Calculated properties

crystal & case & functional & remark & infrared intensity per cell, sum of the two in-plane polarizations [km/mol] \\
\hline
β-Si3N4(0001) with 6.0 NH2 and 6.0 NH per nm² & band of the N-C stretch of CH2 bonded to C and N (mixed with the rock of CH3 bonded to C; C-C stretch of CH3 bonded to C; one mode per cell) at the reacting site after the step N-Hf(NH2)(NEtMe)2* + NH3 → N-Hf(NH2)2(NEtMe)* + HNEtMe (earlier: Hf(NEtMe)4 binds at N-H and loses NEtMe as HNEtMe, then NH3 replaces the grafted group's NEtMe with NH2, releasing HNEtMe), 1.5 nm² cell & PBEsol & not checked against measurements; the product may have lower forms; rough, from few k-points & 37 \\